Calculated properties

Li2LaCu4 (I4/mmm) | r²SCAN | theoretical density 6.04 g/cm³ | decomposition energy (negative if stable) 35 meV/atom | energy of cohesion 3.31 eV atom⁻¹ | DOS at EF 0.58 per eV per atom
BeSiP2 (I-42d, No. 122) | r²SCAN | theoretical density 2.46 g/cm³ | decomposition energy (negative if stable) -153 meV/atom
La2CuInS5 (Cmc21) | PBE | theoretical density 5.25 g/cm³ | decomposition energy (negative if stable) 37 meV/atom | energy of cohesion 4.70 eV atom⁻¹
Na2MnFeH6 (sodium manganese iron hydride) (P-3m1, No. 164) | PBE | theoretical density 2.39 g/cm³ | energy of cohesion 2.56 eV atom⁻¹
Ga2SnTeSe2 (P3m1, No. 156) | r2SCAN+rVV10 | theoretical density 5.22 g/cm³ | decomposition energy (negative if stable) 85 meV/atom | energy of cohesion 3.37 eV atom⁻¹
AgHfBS4 (Cmcm, No. 63) | r²SCAN | theoretical density 5.45 g/cm³ | decomposition energy (negative if stable) 174 meV/atom | energy of cohesion 4.70 eV atom⁻¹
CaFeCo2B2 (Cmmm) | r²SCAN | theoretical density 5.89 g/cm³ | decomposition energy (negative if stable) 134 meV/atom | energy of cohesion 4.93 eV atom⁻¹ | DOS at EF 0.37 per eV per atom
orthorhombic NiGe (Pnma, No. 62) | PBE | theoretical density 7.95 g/cm³ | decomposition energy (negative if stable) -37 meV/atom | energy of cohesion 4.55 eV atom⁻¹ | DOS at EF 0.31 per eV per atom
intermetallic RbLuSn (P4/nmm, No. 129) | r²SCAN | theoretical density 5.31 g/cm³ | decomposition energy (negative if stable) 31 meV/atom | energy of cohesion 3.24 eV atom⁻¹
Cu3Fe3O8 (R-3m) | r²SCAN | theoretical density 5.65 g/cm³ | decomposition energy (negative if stable) 34 meV/atom | energy of cohesion 4.66 eV atom⁻¹ | DOS at EF 0.43 per eV per atom
SrCu2GeSe4 (Ama2) | r2SCAN+rVV10 | theoretical density 5.34 g/cm³ | decomposition energy (negative if stable) 13 meV/atom | energy of cohesion 3.94 eV atom⁻¹ [measured: density = 5.279 g/cm³ (orthorhombic, single crystal, from X-ray cell)]
Cs2Ni2PdS4 (cesium nickel palladium sulfide) (Fmmm, No. 69) | r2SCAN+rVV10 | theoretical density 4.71 g/cm³ | decomposition energy (negative if stable) 4 meV/atom | energy of cohesion 4.03 eV atom⁻¹
BaPbP2S6 (P2_1, No. 4) | r2SCAN+rVV10 | theoretical density 4.06 g/cm³ | decomposition energy (negative if stable) 5 meV/atom | energy of cohesion 4.06 eV atom⁻¹
Ta8HgSe (tantalum mercury selenide) (P4/nmm, No. 129), ISPIN = 1 | r2SCAN+rVV10 | theoretical density 15.61 g/cm³ | energy of cohesion 7.12 eV atom⁻¹ | DOS at EF 0.823 per eV per atom
Hf3N4 (hafnium nitride) (R-3, No. 148) | PBE | theoretical density 7.88 g/cm³ | decomposition energy (negative if stable) 416 meV/atom | energy of cohesion 6.93 eV atom⁻¹ [measured: Hf3N4 (cubic (c-Hf3N4), I-43d): density = 13.06 g/cm³]
LiBr·H2O (Pmma, No. 51) | PBE | theoretical density 2.62 g/cm³ | decomposition energy (negative if stable) -1 meV/atom | energy of cohesion 3.39 eV atom⁻¹ [measured: LiBr(H2O) (phase not stated): density = 2.51 g/cm³]
VMnOsSi (F-43m) | PBE | theoretical density 10.87 g/cm³ | decomposition energy (negative if stable) -31 meV/atom | energy of cohesion 6.01 eV atom⁻¹ | DOS at EF 0.35 per eV per atom
LiVO3 (lithium vanadium oxide) (C2/c, No. 15) | r²SCAN | theoretical density 3.49 g/cm³ | decomposition energy (negative if stable) 63 meV/atom | energy of cohesion 5.42 eV atom⁻¹ [measured: density = 3.005 g/cm³ (single crystal, Archimedes)]
spinel Mn2CrO4 (Fd-3m, No. 227) | r2SCAN+U | theoretical density 4.80 g/cm³ | decomposition energy (negative if stable) 217 meV/atom
SrGeTeO6 (P312) | r²SCAN | theoretical density 5.24 g/cm³ | decomposition energy (negative if stable) -58 meV/atom | energy of cohesion 4.75 eV atom⁻¹
ZrNiGa2 (Cmcm) | r²SCAN | theoretical density 7.86 g/cm³ | decomposition energy (negative if stable) -32 meV/atom | energy of cohesion 4.65 eV atom⁻¹ | DOS at EF 0.48 per eV per atom
SrMo2O7 (Ibam) | r²SCAN | theoretical density 3.72 g/cm³ | decomposition energy (negative if stable) 66 meV/atom | energy of cohesion 5.72 eV atom⁻¹
LaNb3O6 (lanthanum niobium oxide) (Immm, No. 71) | r2SCAN+D4 | theoretical density 6.68 g/cm³ | DOS at EF 0.301 per eV per atom
BeSiN2 (R3m) | r²SCAN | theoretical density 3.22 g/cm³ | energy of cohesion 5.74 eV atom⁻¹ [measured: BeSiN2 (wurtzite, P63mc): density = 3.24 g/cm³ (calculated from lattice parameters, X-ray)]